DFT results

CoCu3 in Pm-3m was studied in DFT-PBEsol (remark: doubtful: it includes the strain energy of another functional's geometry), where its mixing energy relative to Cu and Co in the Fm-3m structure equals 189.1 meV atom⁻¹.
Co3Cu in Pm-3m was studied in TPSS (remark: doubtful: it includes the strain energy of another functional's geometry), where its mixing energy relative to Cu and Co in the Fm-3m structure equals 101.9 meV atom⁻¹.